the gas-phase dissociative electron attachment e⁻ + ZnCl(OiPr) → Zn(OiPr)⁻ + Cl was studied in B2GP-PLYP-D3(BJ)//ωB97X-D3(BJ) (remark: not checked against measurements), where its thermochemical threshold Eth(0 K) equals 2.75 eV. Within r²SCAN, an In atom (bonded to 6 O; 3.99 Å from the defect) at an O vacancy holding two H (charge 0; as two H on metals; the missing O was bonded to 3 In and 1 Zn; nearest metals In at 2.1 Å, In at 2.1 Å, In at 2.1 Å, In at 3.3 Å and In at 3.8 Å) in non-crystalline In–Ga–Zn oxide with [In]:[Ga]:[Zn] = 4:1:1 (remark: not checked against measurements; a learned potential made the glass; includes a lasting rearrangement of the glass; with the core hole its sign may differ) is found to have an initial-state In 1s core-level shift (CLS) from the mean In binding energy in the defect-free film of -0.36 eV and an In 1s binding energy shift in the initial-state approximation, relative to the same atom without the defect of -0.09 eV. Within HISS, the point defect Mn_Si in zinc blende Si0.5Ge0.5 (F-43m, #216) (an ordered alloy, net spin 4 μB at charge -1 and 5 μB at charge -2) (remark: such values missed their lab check) is found to have a reorganization energy in charge state -1, from the optimized geometry of charge state -2 of 0.12 eV, a Huang–Rhys S of the final charge state -1 after a vertical transition at the geometry of charge state -2 of 6.3, an accepting-mode phonon energy ħΩ for charge state -1, along the -1/-2 configuration coordinate of 19 meV, a reorganization energy in charge state -2, from the optimized geometry of charge state -1 of 0.13 eV, a Huang–Rhys S of the final charge state -2 after a vertical transition at the geometry of charge state -1 of 6.4 and an accepting-mode phonon energy ħΩ for charge state -2, along the -1/-2 configuration coordinate of 20 meV. The point defect Re_In in ZnInGaO4 (R3m, #160) was studied in HSE (remark: a further charge may be stable), where its upper limit of the stable charge-state range equals 4 e and its lowest stable charge state equals 0.00 e. The reaction MoOCl4 → MoOCl3* + Cl* at a full inhibitor layer of 3-hexyne (bound by hexyne → C6H9* + ½ H2; 3.3 per nm²), less one molecule per cell, on clean Mo(110) surface (1.54 nm² cell) was studied in rev-vdW-DF2//r2SCAN+rVV10 (remark: not checked against measurements; other bonds change too), where its ΔEr for forming the adsorbed products from the non-interacting reactants equals -5.43 eV. heavily indium-doped germanium (Fd-3m, 3.12% of sites substituted, 1.4×10²¹ cm⁻³) (periodic array of neutral dopants, at the undoped r2SCAN lattice, no spin-orbit coupling, conduction band edge taken at L) was studied in LAK on r2SCAN geometries (remark: not checked against measurements), where its hole–dopant scattering potential (rms matrix element × cell volume) for states 0.78 Å⁻¹ apart and 0.40 eV from the band edge equals 130 eV Å³. Within r2SCAN+rVV10//rev-vdW-DF2, the reaction cyclo[CH(CH2CH3)CH2CH2CH2CH2]* → cyclo[C(CH2CH3)CH2CH2CH2CH2]* + H* on Al/Co-terminated CoAl(110) (remark: the same calculation in rev-vdW-DF2 missed its lab check; the slab's lower magnetic state isn't used) is found to have an Ea from the adsorbed reactant of 0.95 eV and an apparent activation barrier, referenced to the gas-phase reactant of 0.10 eV. Within rev-vdW-DF2, HCOOH adsorbed on the Ru (0001) facet is found to have an adsorption-induced change in zero-point energy of 0.01 eV, a q_ads (Bader) of -0.06 e, a work-function difference between the surface with and without the adsorbate, one adsorbate per 1.02 nm² of -0.65 eV and a maximum harmonic vibrational wavenumber of the adsorbate of 3009 cm-1. Interstitial B in diamond cubic Si (Fd-3m) (net spin 0 μB at charge +1 and 1 μB at charge 0) was studied in r²SCAN (remark: one charge is never the lowest (negative U); such barriers missed their lab check, and real ones can be far lower), where its classical hole-capture energy barrier from the crossing of the configuration-coordinate curves, initial charge 0 equals 0.00 eV. The reaction RuCp2 → Ru(C5H5)* + C5H5* (RuCp2 = bis(cyclopentadienyl)ruthenium) on hydroxylated monoclinic ZrO2 (-111) surface with a bridging OH density of 4.5 nm⁻² (1.33 nm² cell, gas at 10 Pa) was studied in transition-state theory on ωB97M-V//r2SCAN+rVV10 (remark: r2SCAN+rVV10 missed its lab check on sticking probabilities; the saddle may be that of another motion; with estimated vibrations), where its log10(k/s⁻¹) from the adsorbed state at 250 °C equals -9.5. A Cl atom (bonded to Si, and to Al of the surface) of intact adsorbed SiMe3Cl on clean (0001)-oriented α-Al2O3 surface (coverage 0.73 per nm²) was studied in r2SCAN ΔSCF on r2SCAN+rVV10 geometries (remark: its lab check passed, but had no case like this; at best metastable, as a reacted form is lower), where its chlorine 2p3/2 ionisation energy referred to the adsorbate-free surface's vacuum level after calibration against a single measured line equals 205.98 eV. the water-solvated [PtCl2(H2O)2] complex (square planar, singlet) was studied in ωB97M-V/SMD//B3LYP-D4 with no outer waters, where its highest occupied orbital eigenvalue εH equals -9.255 eV, its ε_LUMO (orbital may be diffuse) equals 0.115 eV, its ΔG_solv (implicit solvent) equals -125.5 kJ/mol and its dipole magnitude equals 12.67 D.